Calculated properties

[DD-r2SCANH] W4Se5STe2 [P1]: computed min. direct gap = 1.696 eV
[GLLB-SC] Tl2ZrF6 [P-3m1], under 5 GPa pressure: computed min. direct gap = 7.737 eV
[MN12-SX] Ba2LaTaO6 [C2/m], (001) biaxial strain, ε∥ = -3%, ε⊥ = 0: computed min. direct gap = 5.431 eV
[PBEsol+D3(BJ)] Rb2SCl6 [Fm-3m], ε = +1% along [111], all other strain components zero: computed min. direct gap = 2.245 eV
[DD-PBE0+SOC] PbTiO3 [P21/m], -1.5% biaxial strain in the (100) plane: computed min. direct gap = 4.169 eV
[DD-RSH-CAM] MgInAlTe4 [I-4]: computed min. direct gap = 2.625 eV
[PBEsol] B1 baria, under biaxial strain of +1.2% in the (001) plane: computed min. direct gap = 1.766 eV [experimental value: unstrained BaO (NaCl type, Fm-3m): smallest direct gap 3.98 eV (single crystal, 2 K, direct gap at X point)]
[LAK] ZnCdSn2P2As2 [C2], ε = +3% along [001], all other strain components zero: computed min. direct gap = 0.735 eV